Simulation summary

tetragonal GaAuZr4 (101) surface [No. 124], film thickness 4.2 Å
functional: r²SCAN
work function Φ: 3.70 eV

rhombohedral Cu2Pt2Co (11-20) surface [No. 160], film thickness 4.0 Å
functional: GGA-PBEsol
work function Φ: 4.95 eV

rhombohedral Zn4Cu2Mg (10-11) surface [No. 166], film thickness 10.8 Å
functional: r2SCAN+rVV10
remark: doubtful: the cells may differ in a second way, such as a distortion that only some of them made, so their differences needn't come from the stated change
work function Φ: 4.31 eV

hexagonal NbTiCAs (11-20) surface [No. 187], film thickness 6.5 Å
functional: GGA-PBEsol
work function Φ: 4.15 eV

ZrNiGe [Pnma], (001) surface, 14.6 Å film
functional: GGA-PBEsol
work function Φ: 3.59 eV

PrAsO4 [I41/a], (001) surface, 5.7 Å film
functional: GGA-PBEsol
work function Φ: 4.72 eV

Hf3N [R-3c], (11-20) surface, 11.0 Å film
functional: r²SCAN
work function Φ: 3.30 eV

orthorhombic AgAu (100) surface [No. 51], film thickness 11.9 Å
functional: rev-vdW-DF2
work function Φ: 5.11 eV

tetragonal SnIrBaGe (100) surface [No. 129], film thickness 6.3 Å
functional: HSE
work function Φ: 2.80 eV

hexagonal InNiNb4C2 (11-20) surface [No. 187], film thickness 7.8 Å
functional: r²SCAN
work function Φ: 3.56 eV

tetragonal RhLaMgGe2 (100) surface [No. 119], film thickness 8.3 Å
functional: optB88-vdW
work function Φ: 3.45 eV

Mg2Y3Sc, (101) film, about 14 Å thick ({301} on the underlying tetragonal axes), with Li for the outermost Mg
functional: HSE
work function Φ: 3.14 eV

Rb2PdI6 [Fm-3m], (111) surface, 19.1 Å film
functional: rev-vdW-DF2
remark: doubtful
work function Φ: 5.37 eV

tetragonal In3MgSr (100) surface [No. 119], film thickness 9.3 Å
functional: HISS
work function Φ: 3.70 eV

hexagonal InAuY (10-10) surface [No. 189], film thickness 19.8 Å
functional: GGA-PBEsol
work function Φ: 3.61 eV

tetragonal Al4CuNi2Pt (110) surface [No. 99], film thickness 4.1 Å
functional: r2SCAN+rVV10
work function Φ: 4.86 eV

SrNiAl2 [R-3m], (11-20) surface, 12.5 Å film
functional: r²SCAN
work function Φ: 3.48 eV

triclinic La6CN2 (110) surface [No. 2], film thickness 12.4 Å
functional: GGA-PBEsol
remark: doubtful: the cells may differ in a second way, such as a distortion that only some of them made, so their differences needn't come from the stated change
work function Φ: 2.58 eV

Sn5In, (010) surface slab, ~14 Å thick ({110} of the parent tetragonal lattice), outermost Sn replaced by Pb
functional: MVS
work function Φ: 3.73 eV

NiCu3Al3 [R3m], (11-20) surface, 4.0 Å film
functional: LDA
work function Φ: 4.61 eV

Zr12PS19Te4, two-dimensional crystal
functional: optPBE-vdW
work function Φ: 6.25 eV

Ag8Y3, (001) surface slab, slab thickness ca. 11 Å, Miller indices {210} in the underlying cubic lattice, Au substitution at the outermost Ag positions
functional: r²SCAN
work function Φ: 4.10 eV

Cu2AgRu, (11-20) surface slab, thickness ≈ 8 Å, Rh substituted for the outermost Ag
functional: LDA
work function Φ: 4.72 eV

tetragonal YCa3 (100) surface [No. 129], film thickness 9.4 Å
functional: WC
work function Φ: 1.56 eV

monoclinic NiNbZrSi2 (100) surface [No. 12], film thickness 8.7 Å
functional: r²SCAN
work function Φ: 3.83 eV

HfRuPdGa [I-4m2], (100) surface, 6.3 Å film
functional: GGA-PBEsol
work function Φ: 4.28 eV

Pt3Pd2Zn4 [P-3m1], (11-20) surface, 8.5 Å film
functional: GGA-PBEsol
work function Φ: 4.99 eV

monoclinic IrFe2 (100) surface [No. 12], film thickness 4.2 Å
functional: BEEF-vdW
work function Φ: 4.85 eV

Ba3AuAg3 [C2/m], (001) surface, 15.9 Å film
functional: optB88-vdW
work function Φ: 2.71 eV

trigonal Ni2PtCoSi5 (11-20) surface [No. 156], film thickness 5.6 Å
functional: r2SCAN+rVV10
work function Φ: 4.84 eV

tetragonal CuAuCaGe2 (100) surface [No. 119], film thickness 6.3 Å
functional: GGA-PBEsol
work function Φ: 4.13 eV

Mg3NiIn3Ge2 [P-62m], (10-10) surface, 6.3 Å film
functional: r2SCAN+rVV10
work function Φ: 4.29 eV